Calculated properties

At the DFT-PBEsol level, Hg₄SSe₃ (Pm) shows an enthalpy of formation of -0.2 eV atom⁻¹. According to PET-OMAD-S (machine-learned potential), L12 Pt₃Ag has a softest optical mode frequency at q = 0 (negative if unstable) of 122.8 cm^-1. At the PET-OMAD-S (machine-learned potential) level, Hf₄AlN₃ (P6₃/mmc) (+0.5% biaxial strain parallel to (0001)) shows an average volume per atom of 13 Å³/atom. According to r2SCAN+D3(BJ), TaPtTe₄ (P2/m) has a lattice parameter a of 6.164 Å, a unit cell dimension b of 3.878 Å, a c-axis length of 6.905 Å, a mass density of 8.919 g/cm^3, an average nearest-neighbor distance ⟨d_NN⟩ of 2.729 Å and a conventional-cell β of 90.65 degrees.